Simulation summary

According to PET-OMAD-S (machine-learned potential), Bi₃SbS₂Te₃Se (Cm, No. 8) (remark: doubtful: it includes the strain energy of another functional's geometry) has a ΔH_mix relative to Bi₃SbS₂Te₄ (Cm) and Bi₃SbS₂Se₄ (Cm) of 6.168 meV per atom. According to HSE06+D3(BJ), Bi₃SbS₂Te₂Se₂ (Cm, No. 8) (remark: doubtful: it includes the strain energy of another functional's geometry) has a ΔH_mix relative to Bi₃SbS₂Te₄ (Cm) and Bi₃SbS₂Se₄ (Cm) of -9.876 meV per atom. At the rev-vdW-DF2 level, Bi₃SbS₂TeSe₃ (Cm, No. 8) shows a ΔH_mix relative to Bi₃SbS₂Te₄ (Cm) and Bi₃SbS₂Se₄ (Cm) of -9.390 meV per atom.